{"compound": "CdInPSe", "space_group": "R3m, #160", "system": "temperature: 300 K", "method": "r²SCAN+rVV10", "median MFP of heat-carrying phonons [nm]": 130, "median heat-carrier speed [km/s]": 2.0, "median relaxation time τ of the heat carriers [ps]": 66}
{"compound": "LaCrTeO6", "space_group": "P-31c, #163", "system": "temperature: 300 K", "method": "r²SCAN+U", "median MFP of heat-carrying phonons [nm]": 25, "median heat-carrier speed [km/s]": 2.7, "median relaxation time τ of the heat carriers [ps]": 9.8}
{"compound": "Ca4PtO6 (calcium platinum oxide)", "space_group": "R-3c, #167", "system": "temperature: 600 K", "method": "r²SCAN", "median MFP of heat-carrying phonons [nm]": 6.4, "median heat-carrier speed [km/s]": 3.1, "median relaxation time τ of the heat carriers [ps]": 1.7}
{"compound": "MgIrO4 (magnesium iridium oxide)", "space_group": "Pnc2, #30", "system": "temperature: 300 K", "method": "r²SCAN", "median MFP of heat-carrying phonons [nm]": 76, "median heat-carrier speed [km/s]": 3.2, "median relaxation time τ of the heat carriers [ps]": 21}